{"compound": "β-Ga2O3", "space_group": "C2/m", "system": "Al on Ga's site next to Zn on Ga's site, charge +1, spin 1, on the Ga site with 4 O at a mean 1.84 Å and the Ga site with 6 O at a mean 2.00 Å, about C1 symmetry, nucleus: Ga with 4 O at 1.82 to 1.92 Å, 1.92 Å from the atom with the most spin", "method": "HSE06", "remark": "the isotropic part lacks core polarization", "isotropic hf interaction constant a of ⁶⁹Ga [MHz]": -31.4, "dipolar hyperfine coupling T(⁶⁹Ga) (A∥ = A_iso + 2T) [MHz]": -0.49}
{"compound": "α-gallium nitride", "system": "In_{Ga}-Ca_{Ga} associate, charge 0, spin 1/2, about C1 symmetry, nucleus: Ga with 4 N at 1.93 to 1.95 Å, 4.66 Å from the atom with the most spin", "method": "r2SCAN on HSE06 geometries", "remark": "the isotropic part lacks core polarization; in a test radical the isotropic part was over 25% off the all-electron value", "isotropic hf interaction constant a of ⁶⁹Ga [MHz]": -15.6, "dipolar hyperfine coupling T(⁶⁹Ga) (A∥ = A_iso + 2T) [MHz]": 3.26}